Cl-loss channel forming SnBr⁻ in DEA to gaseous SnClBr by B2GP-PLYP-D3(BJ)//ωB97X-D3(BJ) (remark: not checked against measurements) → 0 K thermochemical limit for the reaction 2.51 eV
formation of the W(OH)₂⁺/O⁻ ion pair in electron collisions with free WO(OH)₂ molecules by CCSD(T)//ωB97X-D3(BJ) (remark: not checked against measurements) → 0 K thermochemical limit for the reaction 13.22 eV